Task: estimate the HSE06-D3(BJ)//r²SCAN+rVV10 with a CCSD(T) cluster correction result for the etch step H2O2(g) → H2O (near the surface, with no covalent bond to it) + O (on the site's own Si and its neighbour Si), with the surface's Si-Si parted (the first reaction of H2O2 near the Si-Si back bond of (*Si)(*SiH)2Si(OH)) on (110) surface of silicon with every outermost atom terminated by a single hydrogen atom (1.25 nm² cell) (remark: not checked against measurements).
Answer: adsorption energy before reaction (negative if bound) -0.34 eV and reaction energy (from the separated reactants to the product) -5.42 eV

Q: What does rev-vdW-DF2//r²SCAN+rVV10 give for the reaction Hf-O-H* + Zr(NMe2)4 → Hf-O-Zr(NMe2)3* + HNMe2 (next cycle's ligand exchange; following O-H* + HfCl4 → O-HfCl3* + HCl and then O-HfCl3* + H2O → O-HfCl2(OH)* + HCl and then O-HfCl2(OH)* + H2O → O-HfCl(OH)2* + HCl and then O-HfCl(OH)2* + H2O → O-Hf(OH)3* + HCl; the grafted Hf is bonded to one O and one OH of the surface) on silanol-terminated SiO$_2$(101) in the α-cristobalite structure, α$_{OH}$ = 4.9 OH/nm² (single silanols only) (1.63 nm² cell) (remark: not checked against measurements)?
A: The adsorption energy before reaction (negative if bound) is -1.81 eV, the reaction energy (from the separated reactants to the separated products) is -1.37 eV, the reaction energy (from the separated reactants to the separated products, at the best site found) is -1.57 eV, the reaction energy (from the separated reactants to the adsorbed products, before desorption) is -2.62 eV and the desorption energy of the gaseous product is 1.25 eV.

Q: What does r²SCAN+rVV10 give for the ligand transfer F* + SiCl4 → Cl* + SiFCl3, which hands Cl to a top Si atom (originally bonded to 3 N and 1 F) on β-Si3N4(0001) with 6.0 F and 6.0 NH per nm² (1.50 nm² cell) (remark: not checked against measurements)?
A: The adsorption energy before reaction (negative if bound) is -0.39 eV, the reaction energy (from the separated reactants to the separated products) is 0.12 eV, the reaction energy (from the separated reactants to the adsorbed products, before desorption) is -0.32 eV and the desorption energy of the gaseous product is 0.44 eV.

Q: What does r²SCAN+rVV10 give for the reaction H2(g) + CH3* → H* + CH4(g) (exchange with a surface group; the molecule's H atom bonds to the surface group's C atom, and the rest of the molecule stays on the surface) at a surface Ga atom on otherwise clean GaAs(001)-c(4×4)α (a neighbouring As bears H, the dimer is the middle one of its block, 1.28 nm² cell) (remark: not checked against measurements)?
A: The adsorption energy before reaction (negative if bound) is -0.04 eV, the reaction energy (from the separated reactants to the separated products) is -0.30 eV, the reaction energy (from the separated reactants to the adsorbed products, before desorption) is -0.47 eV and the desorption energy of the gaseous product is 0.17 eV.